amorphous InGaZnO4 of low density (5.24 g/cm³), O atom (bonded to 2 In and 2 Zn at 2.00 to 2.18 Å), defect-free, quenched sample 8 by r2SCAN with semicore states (remark: such values missed their lab check; a learned potential made the glass) => ¹⁷O quadrupolar coupling constant C_Q -2.52 MHz